Na₂CuIn₃Hf₃S₁₂ [P1̄] by r2SCAN+rVV10 -> formation enthalpy -1.29 eV per atom
cadmium telluride by r2SCAN meta-GGA -> density 5.66 g/cm^3, energy relative to the most stable decomposition products -336 meV atom⁻¹, E_coh per atom 2.24 eV per atom; vs observed: density 5.86 g/cm³ (cubic), cohesive energy 2.2 eV per atom
CoRh₄Cd₂SiB₂ [P4/mbm] by r2SCAN meta-GGA -> net magnetization 0.04 μ_B/atom
MnAl2Si [P63/mmc] by r2SCAN meta-GGA -> atomic volume 13.7 A^3/atom